Crystal  Symmetry  System  Method  Remark  Result
InScF4  P-1  gallium-for-scandium substitution, 1/6 substitution  HSE06 hybrid DFT  -  lattice constant a 5.281 Å; lattice constant b 5.760 Å; lattice constant c 7.309 Å; mean distance from the doped site to its 6 nearest neighbours 1.913 Å; change in volume per atom -2.185 %
Al8Cu3Ni3Ir2  P4mm  neutral iridium-site vacancy (8-fold site), cell size N_atoms = 32  r2SCAN meta-GGA  -  density of states within about 0.4 eV of the Fermi level 0.297 states/eV per atom
ordered Ta0.5Nb0.5Pt3  Pmm2  -  HSE06 hybrid DFT  -  calculated band gap 0.00 eV
Sr2UNiO6  Fm-3m  -  HSE06 hybrid DFT  -  volume 13.7 Å³ per atom
Na3CrO4  I-42m  (100) surface, 10.0 Å film  GGA-PBEsol  -  density of states within about 0.2 eV of the Fermi level 0.576 states/eV per atom; spin polarisation near the Fermi level 99.92 %; largest spin moment on one atom 1.064 μB
ordered Sn0.5Si2Ge1.5C (100) surface  Imm2  7.0 Å thick film  r2SCAN meta-GGA  -  ionization potential 4.87 eV
Zr2RuZn  P4/mmm  Os substituting for Ru, 1 in 8  PET-OMat-S (machine-learned potential)  -  substitution energy 0.06 eV
CaMnF6  P312  -  HSE06 hybrid DFT  -  calculated widest gap near the Fermi level 5.536 eV; calculated gap between filled and empty levels 5.536 eV; largest spin moment on one atom 2.652 μB
CaO2  Pna21  (010) surface, 5.4 Å film  N12-SX  -  ionization potential 3.97 eV
InAlPSb  P21/m  (001) surface, 9.7 Å film  HSE06 hybrid DFT  -  work function 4.38 eV
Sn4IrRuCa2  Amm2  silver-for-iridium substitution, 1/4 substitution  HSE03  -  density of states within about 0.4 eV of the Fermi level 0.378 states/eV per atom
NiVGe (001) surface  Pnma  3.5 Å thick film  PET-OMat-S (machine-learned potential)  -  surface energy 1.79 J/m²
Ni5Pt4 (100) surface  I4/mmm  7.8 Å thick film  SevenNet-0 (machine-learned potential)  -  surface energy 2.04 J/m²
Ti2GaN  P63/mmc  Zr substituting for Ti, 1 in 16  DFT-LDA  -  density of states within about 0.4 eV of the Fermi level 0.439 states/eV per atom
ordered Sn0.8Ge0.2SSe  Cm  -  PBEsol+D3(BJ)  -  mean electron effective mass 0.43 electron masses
Al3Ni2Sc  P63/mmc  copper-for-nickel substitution, 1/16 substitution  MACE-MPA-0 (machine-learned potential)  -  substitution energy 0.67 eV
K2RbFrBrCl3  Pm  -  HSE06 hybrid DFT  -  energy of mixing from FrRbK2Cl4 and FrRbK2Br4 in the P2/m structure 1.732 meV/atom
NiPd  -  film with its surfaces parallel to the (11-20) planes, thickness ~8 Å, Ru replacing the outermost Pd atoms  GAM  -  density of states within about 0.2 eV of the Fermi level 1.492 states/eV per atom; spin polarisation near the Fermi level -65.51 %; largest spin moment on one atom 2.091 μB
AlPt2CaSi (100) surface  P4/nmm  8.3 Å thick film  HSE06 hybrid DFT  -  calculated band gap 0.00 eV
ordered Nb4B2SnSe0.5S0.5  Imm2  -  r2SCAN meta-GGA  -  density 7.557 g/cm³; mean distance to the nearest neighbour 2.392 Å; lattice constant a 3.351 Å; lattice constant b 25.57 Å; lattice constant c 5.820 Å; mean distance from S to its 6 nearest neighbours 2.609 Å
Al2CoTi  R-3m  -  r2SCAN meta-GGA  -  density of states within about 0.2 eV of the Fermi level 0.736 states/eV per atom; mean Fermi velocity 2.830 10⁵ m/s; spin polarisation near the Fermi level -26.70 %; largest spin moment on one atom 1.603 μB
ordered HfSe1.5Te0.5  C2/m  bismuth-for-tellurium substitution, 1/4 substitution  optB88-vdW  -  density of states within about 0.4 eV of the Fermi level 0.221 states/eV per atom
AgAlS2 (silver aluminum disulfide)  P3m1  cobalt-for-silver substitution, Co doping level: 25%  r2SCAN+rVV10  -  net spin moment of the cell 2 μB; largest spin moment on one atom 1.844 μB
CuAgGeSe3 (010) surface  Cc  12.1 Å thick film  GGA-PBEsol  doubtful: the gap is so narrow that the bands may be crossed or inverted  calculated band gap 0.12 eV